We ran HSE06-D3(BJ)//r2SCAN+rVV10 on the ligand transfer F* + SiCl2(CH3)2 → Cl* + SiFCl(CH3)2, which hands Cl to a top Mg atom (originally bonded to 5 F) on MgF2(110) (1.58 nm² supercell) (remark: not checked against measurements; the ligand ends on another atom) and found that its ΔEr from the lowest-energy bound state found to the separated products is 1.41 eV.
When the band of the Si-H stretch of SiH2 bonded to N and O (the lower in wavenumber of 2 such; one mode per cell) at the reacting site before the step O-H* + O-SiH2(NHtBu)* → (O)2SiH2* + tBuNH2 (earlier: SiH2(NHtBu)2 binds at O-H and loses NHtBu as tBuNH2) on a-InGaZnO4 (6.9 OH/nm²) (1.2 nm² surface cell) is calculated with r2SCAN+rVV10 (remark: not checked against measurements; one small patch, and a learned potential made the glass), the IIR per cell (E ⊥ surface) is 34 km/mol.
When the S knock-on in molybdenum disulphide (2H polytype, 3 Mo bonds, 150-atom cell, 0 K, lattice relaxed with r2SCAN+rVV10, recoil direction [-0.11 -0.89 1 -0.55], 104° from a bond, straight path passing 1.1 Å from the S atom 4.7 Å ahead) is calculated with r2SCAN molecular dynamics, the max. PKA displacement (E_PKA = 6.91 eV) is 1.92 Å, the max. PKA displacement (E_PKA = 8.29 eV) is 2.51 Å, the max. PKA displacement (E_PKA = 9.95 eV) is 2.85 Å, the max. PKA displacement (E_PKA = 11.9 eV) is 5.06 Å, the max. PKA displacement (E_PKA = 13.1 eV) is 4.82 Å and the max. PKA displacement (E_PKA = 14.3 eV) is 5.31 Å.
When the TaI4–I bond-breaking step TaI5* → TaI4* + I* on Si-terminated TaSi2(10-12) with 6.5 CH3 nm⁻² preadsorbed (supercell area of 1.53 nm²) is calculated with rev-vdW-DF2 (remark: the surface itself rearranges), the length of the breaking Ta-I bond in the transition state is 3.81 Å, the modulus of the imaginary harmonic frequency of the transition structure on a rigid slab is 10 cm-1, the net Bader charge of the adsorbate at the transition state is -0.54 e and the zero-point energy correction to the forward activation energy is 0.00 eV.
When HI(ads) on CH2CHCH2-precovered Ir(111) with a CH2CHCH2 areal density of 2.9 × 10^14 cm⁻² (supercell area of 1.03 nm²) is calculated with rev-vdW-DF2 (remark: an adsorbed state may be short-lived), the net adsorbate charge (Bader partitioning of the electron density) is -0.33 e, the adsorption-induced work function shift Δφ is 1.00 eV and the maximum harmonic vibrational wavenumber of the adsorbate is 1073 cm-1.
When an In atom (bonded to 6 O at 2.07 to 2.27 Å) in non-crystalline In–Ga–Zn oxide with [In]:[Ga]:[Zn] = 1:1:2 (melt-quench model no. 8, without defects) is calculated with HSE06 on r2SCAN geometries (remark: such values missed their lab check, which had only other elements; a learned potential made the glass), the ¹¹⁵In nuclear quadrupole coupling constant (C_Q) is -165 MHz.
We ran ωB97M-V//ωB97X-D3(BJ) on the gas-phase protolysis Ir(acac)(CO)2 + (CH3)2NNH2 → Ir(CH3N(CH3)NH)(CO)2 + Hacac (Hacac: acetylacetone (enol), acac: acetylacetonate) and found that its Eckart tunnelling factor κ at 100 °C for the highest TS is 1, its Eckart tunnelling factor κ at 200 °C for the highest TS is 1, its Eckart tunnelling factor κ at 300 °C for the highest TS is 1 and its Eckart tunnelling factor κ at 400 °C for the highest TS is 1.
When Hf on Si's site next to Hf on Si's site in beta-Si3N4 in P63/m (in its lowest form at each charge) is calculated with HSE (remark: not checked against measurements), the (0/-) thermodynamic transition level above the valence band edge is 4.14 eV, the rate of change with pressure of ET − EV for the (0/-1) level is 11 meV/GPa and the pressure coefficient of the depth of the (0/-1) charge transition level below the conduction band edge is 3 meV/GPa.
When interstitial Mn diffusion in iridium monosilicide in Pnma, No. 62 (cell setting with b < a < c) is calculated with RPBE on r2SCAN geometries, the magnetic moment of the manganese atom in the minimum-energy configuration is 1.93 μB.
We ran G0W0@ωB97X-D3(BJ)//ωB97X-D3(BJ) on gaseous CuCp(thf) (name: (cyclopentadienyl)(tetrahydrofuran)copper) (remark: not checked against measurements) and found that its ionisation energy of occupied level 1, counted from the highest, degenerate levels grouped is 6.9 eV, its ionisation energy of occupied level 2, counted from the highest, degenerate levels grouped is 8.6 eV, its ionisation energy of occupied level 3, counted from the highest, degenerate levels grouped is 8.9 eV, its ionisation energy of occupied level 4, counted from the highest, degenerate levels grouped is 9.3 eV, its ionisation energy of occupied level 5, counted from the highest, degenerate levels grouped is 11.7 eV and its ionisation energy of occupied level 6, counted from the highest, degenerate levels grouped is 12.1 eV.
When the product complex of the gas-phase protolysis MgCp2 + HI → MgCpI + CpH (singlet spin state) is calculated with PW6B95-D3(BJ)//ωB97X-D3(BJ) (remark: not checked against measurements), the enthalpy relative to the separated reactants at 298 K is -81.9 kJ/mol.
We ran r²SCAN on polar orthorhombic (Pca21) ZrO2 with Y on 6.25% of the cation sites and H on 3.12% of the anion sites (stress-free, one quasi-random Zr30Y2O62H2 cell, uniform polarization reversal with oxygen crossing the cation planes, through Pbcm) (remark: not checked against measurements) and found that its polarization reversal barrier is 137.5 meV per formula unit, its ΔE between final and initial polarization states, E_final − E_initial, with dopants kept on their original sites is 0.0 meV per formula unit and its Psp (half the switching charge along c) is 66.9 μC cm⁻².